Simulation summary

| Compound | Space group | System | Theory | Seebeck coefficient at 900 K (doping 1e+18 per cm³) [μV/K] | Seebeck coefficient at 900 K (doping 1e+19 per cm³) [μV/K] | Seebeck coefficient at 900 K (doping 1e+20 per cm³) [μV/K] | Seebeck coefficient at 900 K (doping 1e+21 per cm³) [μV/K] |
|---|---|---|---|---|---|---|---|
| Ba₃AsN | C2/m, #12 | positive charge carriers (holes) | r²SCAN+SOC | 590 | 399 | 229 | 132 |